DFT results

compound & symmetry & method & result \\
\hline
Na$_3$La$_2$(BO$_3$)$_3$ & Amm2, orthorhombic & r²SCAN & 2p orbital population per O atom (occupied states) 4.9; oxygen 2p band centre (filled states only, valence band top at zero) -2.19 eV \\
Sc$_3$RuIn$_3$Ge$_2$ & P$\bar{6}$2m, hexagonal & r²SCAN & CIE L* 76; a* 0.00; CIELAB yellow-blue coordinate b* -3; chroma in the CIE L*a*b* colour space 3 \\
Sc$_6$Cu$_2$Ga & Immm, orthorhombic & r²SCAN & mean Sc Bader volume 15.7 Å3; mean Cu Bader volume 26.0 Å3; mean Ga Bader volume 36.2 Å3 \\
NbNiPt$_5$ & P4/mmm, tetragonal & r²SCAN & density of states at the Fermi energy 0.62 per eV per atom \\